Calculated properties

compound; system; theory; remark; principal ⁷⁵As hyperfine value (smallest in size) [MHz]; principal ⁷⁵As hyperfine value (middle in size) [MHz]; principal ⁷⁵As hyperfine value (largest in size) [MHz]
zinc-blende GaAs; complex of a Ga-site vacancy and substitutional Sn on the Ga site, charge -1, spin 1/2, about C1 symmetry, nucleus: As with 4 Ga at 2.45 to 2.48 Å, 4.07 Å from the atom with the most spin, the lower in isotropic coupling's size of 2 such; HSE06; "probably depends on the cell's size; sensitive to the k-mesh; the isotropic part lacks core polarization; in a test radical the isotropic part was over 25% off the all-electron value"; 3.40; 3.96; 49.3